Calculated properties

formula, case, method, remark, transition level above valence band of amorphous InGa3Zn2O8 (+5/+4) [eV]
C on O's site with added H near the interface of amorphous HfO2 on amorphous InGa3Zn2O8, 1.9 Å into the amorphous InGa3Zn2O8 from interface 1, r²SCAN, one site in one model; one charge is only metastable; the passivant doesn't stay bonded at the defect; includes a wider rearrangement of the stack; its depth differs with its charge; the same calculation in HSE06 missed its lab check, 3.63